DFT results

CsTh2As2P in #186 by HSE06 with spin-orbit coupling → HSE06 direct–fundamental gap difference including SOC 0.13 eV, decrease in the HSE06 bandgap on including SOC 0.12 eV
Mo5O12 in P213 by a learned potential, on slabs that it relaxed and DFT didn't → mean surface energy γ of the equilibrium morphology (slabs relaxed by ML force field, not by DFT) 0.79 J/m2, fractional contribution of the dominant facet family to the Wulff surface area, using MLFF-relaxed rather than DFT-relaxed slabs 40 %, equilibrium morphology flatness from MLFF-optimised slabs without DFT re-optimisation 1, Wulff shape elongation (MLIP-relaxed slabs, no DFT relaxation) 1, Wulff shape sphericity (MLIP-relaxed slabs, no DFT relaxation) 0.96
Y2MgGeO6 (102) surface in #14 by r²SCAN → semilocal ionization energy 7.14 eV, electron affinity (semilocal DFT) 1.43 eV
Al2Cr2V2O9 in #165 by HSE → theoretical direct band gap 3.12 eV, calculated density 4.76 g/cm^3, energy relative to competing phases 28 meV atom⁻¹
NaAcTe2 (0001) surface in #166 by r2SCAN+rVV10 (remark: may be polar) → γ_surf 0.86 J/m2
Na2Si2Se5 in #63 by r2SCAN+rVV10 → calculated density 3.49 g/cm^3, energy relative to competing phases -9 meV atom⁻¹, cohesive energy 3.67 eV per atom [expt.: Na2Si2Se5 (phase not stated): density = 3.47 g/cm³ (orthorhombic, experimental density)]
Ca8Sb4H2IBr in #97 by r²SCAN → enthalpy of formation -1.02 eV per atom
Ca2Ni8CSb4 in #121, spin polarisation off by r²SCAN → V/N 16.3 Å³/atom
Ca2ThMoO4(PO4)2 in #141 by r²SCAN → V/N 13.3 Å³/atom
CsZr4N5 in #187 by r2SCAN+rVV10 → elastic shear modulus 94 GPa, E 236 GPa
Ti4N5 (20-1) surface in #2 by r²SCAN → γ_surf 1.34 J/m2
NiPd3Hg2Al3 in #107 by r²SCAN → V/N 15.4 Å³/atom
NiPd4 in I4/m by r²SCAN → bulk modulus B 178 GPa
Mg5Zn3O8 in #123 by r2SCAN, quasi-harmonic to first order → r²SCAN orientation-averaged coefficient of linear thermal expansion at room temperature 11.3 ppm/°C, linear thermal expansivity α averaged from 300 K to 1000 K using the r2SCAN meta-GGA 13.2 ppm/°C, average Grüneisen parameter at room temperature (r2SCAN) 1.69, (∂P/∂T)_V at room temperature (r2SCAN) 5.75 MPa/K
ZrCu2Zn3 in P6/mmm by r²SCAN → enthalpy of formation -0.24 eV per atom
ScWOs in Imma, (121) surface by r²SCAN → γ_surf 2.63 J/m2
VTcSi4 in P21/m, (102) surface by r²SCAN → work function 4.60 eV
B1 PbSe (100) surface by r2SCAN+rVV10 → electron affinity (semilocal DFT) 3.86 eV, semilocal ionization energy 4.44 eV [expt.: PbSe (Fm-3m): electron affinity = 4.2 eV]
Ga2ZrSe4 in #160 by HSE → magnetization M 0.00 μ_B/atom
K17Mg9CdOF35 in #107 by r2SCAN+rVV10 → enthalpy of formation -3.35 eV per atom
Ge4Se7F2 in #5 by HSE06+D3 → enthalpy of formation -0.68 eV per atom
CsPd4Se2Cl4 in #119 by r²SCAN → V/N 31.3 Å³/atom
Cs4Ta2S11 in #29 by r2SCAN+rVV10 → single-particle level of the hole polaron measured from the VBM 0.66 eV, stabilisation energy of the self-trapped hole relative to the delocalised hole 0.28 eV
NiGeSe in #29 by r²SCAN → bulk modulus B 113 GPa
Ta6AlBi in P4mm by GGA-PBEsol → enthalpy of formation -0.04 eV per atom
Rb12Na5MoBi6 in P-62m by r2SCAN+rVV10 → enthalpy of formation -0.34 eV per atom
In2Hf3O9 in #5, carriers: electrons by HSE06 with spin-orbit coupling where it matters, over all directions → CBM effective mass 0.46 m₀
Mg3In28CrN32 in #1, interstitial copper (Cu_{i}) by r²SCAN (remark: may include the filling of a band) → binding energy of an extra copper atom to the host lattice -1.34 eV
MgCd2BeS4 (100) surface in #31 by r²SCAN → γ_surf 0.49 J/m2
SrCa2Al6C6 (2-1-11) surface in #162 by PET-MAD, on structures that it relaxed and DFT didn't (remark: on (2−1−11), O next to Ca and Sr, H to C) → co-adsorption energy of neighbouring H2O fragments from a machine-learning interatomic potential at its own optimised geometries -1.50 eV
Y3O2 in P63/mmc by GGA-PBEsol → V/N 21.4 Å³/atom
Y3BiO3 in #12 by HSE → theoretical direct band gap 1.23 eV, theoretical band gap including spin-orbit coupling 0.71 eV